Computed values

[RPBE] a 3-atom W cluster on TiN(111), with a full layer of O in the places of the next N, and H on one O in three, lowest form found, unreacted with the surface (remark: the same calculation in r2SCAN+rVV10 missed its lab check; rests on an intact structure that is metastable against reacting with the surface; an idealized termination; the flat form isn't level): energy per atom relative to the bulk metal = 3.97 eV, cohesive energy per atom of the adsorbed cluster, including its bonding to the surface, vs. free atoms (positive = bound) = 3.69 eV
[r²SCAN+rVV10] 4-atom Rh cluster on α-SiO2(101) (cristobalite) with a surface F density of 4.9 nm⁻², putative global minimum, unreacted with the surface (remark: this method missed its lab check; rests on an intact structure that is metastable against reacting with the surface): energy per atom relative to the bulk metal = 3.13 eV, cohesive energy per atom of the adsorbed cluster, including its bonding to the surface, vs. free atoms (positive = bound) = 2.65 eV, ΔE of fission into supported clusters of size 2 and 2 = 4.53 eV